First-principles data

Formula, Symmetry, System, Theory, Result
NiIrO4, P-421m, -, r2SCAN+U, largest atomic moment 1.39 μB; magnetisation 0.19 T; size of the spin polarisation at Fermi level 27 %; lead of parallel spins over the best other order 12 meV per magnetic atom
Y-Fe compound YFe, "Pnma, #62", "(101) surface, ISPIN = 1", DFT (PBEsol), surface energy 1.4 J/m2
zinc cobaltite (ZnCo2O4), "Imma, #74", ISPIN = 1, r2SCAN+U, shear modulus 100 GPa; Young's modulus 256 GPa
aluminum chromium selenide (AlCr4Se8), "F-43m, #216", -, r2SCAN meta-GGA, net moment 0.8 μB/atom